Computed values

When $\mathrm{Cu_{Zn}}$ in lithium niobate-type zinc metagermanate (1 out of 8) is calculated with r²SCAN+D3(BJ)-ATM, the net spin magnetic moment per cell is 1 Bohr magnetons and the maximum local spin moment is 0.680 Bohr magnetons.